{"formula": "anatase TiO2", "sg": "I41/amd, tetragonal", "case": "Mn-for-Ti substitution (Mn_{Ti}), total magnetic moment 4 μB for q = -1 and 5 μB for q = -2", "xc": "HISS", "remark": "such values missed their lab check", "vertical defect-to-conduction-band transition energy, initial charge -2 [eV]": 2.34}